DFT results

* BCl3 adsorbate on a clean RuO2(110) substrate, not dissociated, surface concentration 0.85E14 cm-2: rev-vdW-DF2 (remark: the same calculation in r2SCAN+rVV10 missed its lab check; at best metastable, as a reacted form is lower in r2SCAN+rVV10) adsorption energy (negative if bound) -1.59 eV
* α-cristobalite SiO2(101) slab with single (Q3) silanols at a coverage of 4.9 nm⁻², C atom (in C12H14Hf; bonded to 3 C and Hf; one of 2 alike) of the adsorbed product of the step O-Hf(MeCp)2(OMe)* + H → O-Hf(MeCp)2* + MeOH (earlier: Hf(MeCp)2Me(OMe) binds at O-H and loses Me as CH4), adsorption density 0.61 nm⁻²: r²SCAN ΔSCF on r²SCAN+rVV10 geometries (remark: not checked against measurements; the product may have lower forms) core-level C 1s binding-energy shift (relative to C bonded to 3 C and Hf in gaseous Hf(MeCp)2Me(OMe)) 0.00 eV
* amorphous In-Ga-Zn oxide (In:Ga:Zn = 1:3:2), O atom (bonded to 2 Ga and 1 Zn; 2.93 Å from the defect) at an O vacancy holding one H (charge -1; as H on metal; the missing O was bonded to 2 Ga and 1 Zn; nearest metals Ga at 1.5 Å, Ga at 1.6 Å, Zn at 2.0 Å, Ga at 3.5 Å and Zn at 3.5 Å): LAK on r²SCAN geometries (remark: such values missed their lab check; a learned potential made the glass; metals trap two of the electrons, and in HSE06 such forms are almost never as stable as charge +1) quadrupole coupling C_Q of ¹⁷O 4.87 MHz
* hydroxylated α-Al2O3(0001) surface with 15.3 bridging OH groups per nm², C atom (in a molecule with no bond to the surface; bonded to 3 H and C; one of 4 alike) of intact adsorbed Hf(NEtMe)4, adsorption density 0.73 nm⁻²: r²SCAN ΔSCF on r²SCAN+rVV10 geometries (remark: its lab check passed, but had no case like this) core-level C 1s binding energy (from the vacuum level of the adsorbate-free surface, calibrated to one measured line) 289.71 eV
* amorphous InZnO_x (In/Zn = 1/2), Zn atom (bonded to 4 O; to 5 O without the defect; 3.44 Å from the defect) at interstitial H (charge -1; as a hydroxyl; nearest metals Zn at 2.4 Å, Zn at 2.4 Å, In at 2.6 Å, In at 2.7 Å and Zn at 2.7 Å): DFT (r2SCAN) (remark: such values missed their lab check; a learned potential made the glass; it may ionize in a larger cell; metals trap two of the electrons, and in HSE06 such forms are almost never as stable as charge +1; includes a lasting rearrangement of the glass) quadrupole coupling C_Q of ⁶⁷Zn -16.5 MHz, field-gradient asymmetry η 0.46
* rutile TiO2 (P42/mnm), Pd on Ti's site, charge -2, spin 1, about D2h symmetry, nucleus: Ti with 6 O at 1.86 to 2.03 Å, 3.53 Å from the atom with the most spin, mean of 4 alike: hybrid DFT (HSE06) (remark: hardly checked against measurements for such a metal; much of the isotropic part may be the PAW potential's error; the orbital term is left out, and may be large) isotropic ⁴⁷Ti hyperfine coupling a 0.45 MHz
* oxygen-vacancy–hydrogen complex near the interface of an amorphous ZrO2 film on amorphous Al2O3, within non-crystalline Al2O3, 0.1 Å from interface no. 1: hybrid DFT (HSE06) (remark: one site in one model; shallow levels aren't counted; the passivant doesn't stay bonded at the defect; the defect moves or rebonds away from this site; includes a wider rearrangement of the stack) stable charge with the Fermi level at the VBM of amorphous ZrO2 3 e, stable charge with the Fermi level at the CBM of amorphous ZrO2 -1 e
* HfSiO4 (I41/amd), La–vacancy defect pair (La_{Hf}–V_{O}), minimum-energy configuration at every charge state: DD-r²SCAN (remark: not checked against measurements) lowest principal value of the elastic dipole (positive if it expands the crystal) (charge +1, Fermi level at the valence band top) 17.1 eV, middle principal value of the elastic dipole (positive if it expands the crystal) (charge +1, Fermi level at the valence band top) 18.2 eV, highest principal value of the elastic dipole (positive if it expands the crystal) (charge +1, Fermi level at the valence band top) 31.0 eV
* perovskite-phase CaTiO3 with La occupying 2 of the Ca sites and Al occupying 2 of the Ti sites in 8 formula units, single quasirandom supercell with P1 symmetry at zero stress, pseudocubic axes a, b, c from shortest to longest: DFT (LDA) (remark: the same calculation in r2SCAN+rVV10 missed its lab check; the perovskite cell's tilts and polarity may come from its cation order; the cell is polar, so this may be a frozen ferroelectric's response) soft-mode frequency along c 97 cm-1
* dissociation of SiH2N(CH3)2* into SiHN(CH3)2* and H* on the Si-terminated HfSi(210) surface (lattice parameters b < c < a): rev-vdW-DF2 (remark: not checked against measurements) reaction energy (each species adsorbed separately) 0.05 eV
* non-crystalline SiOₓ of composition x = 1.75 (Si40O70 cell), reaction Si-Si + HBr → Si-Br + H-Si of one molecule with one Si-Si bond, at a 2.32 Å bond chosen as representative, where the Si under attack is bound to 3 O and 1 Si and the departing Si to 2 O and 2 Si, the latter's back bonds at 106°, 106° and 117° to the bond: r²SCAN on r²SCAN+rVV10 geometries (remark: barely checked against measurements; the glass is a bond-switching model; other bonds change too; probably about 0.2 eV too low, to judge by coupled cluster on molecules) transition-state energy (relative to the free gas and the empty glass) 3.16 eV, activation barrier (from the molecule's lowest state beside the bond) 1.06 eV
* IrO2 (P42/mnm), rutile type, tensile loading in the [001] direction, transverse and shear stresses relaxed: RPBE (remark: the same calculation in r2SCAN missed its lab check; in r2SCAN an instability sets in before the peak) ideal tensile strength (first peak of the true stress) 48.3 GPa